| Formula | Symmetry | Case | Functional | Theoretical bandgap energy [eV] | experiment |
|---|---|---|---|---|---|
| Cl₄Pb | C2/c | at a pressure of 1.5 GPa | GW (G0W0@HSE06) | 3.90 | - |
| zinc-blende AlN | - | - | GW (G0W0@r2SCAN) | 5.10 | band gap 5.34 eV (zinc blende, indirect) |
| Al₂Co₃V | P4/mmm | +2.4% uniaxial deformation along [001] | PBEsol+DMFT | 0.00 | - |
| Al₃Co₄Ga | Pmmm | - | AM05 | 0.00 | - |